Calculated properties

r2SCAN run on In18O19 in Imm2, temperature: 300 finished: share of the heat-carrying phonons' scattering that is by four-phonon collisions at 300 K by the Boltzmann equation in r2SCAN = 30.2 %, free path beyond which half of the heat is carried at 300 K by the Boltzmann equation in r2SCAN = 31.7 nm
r2SCAN run on tetragonal NiMgLi3O2F3 in P4/nmm finished: largest atomic moment = 1.59 μB, lead of parallel spins over the best other order = -129 meV per magnetic atom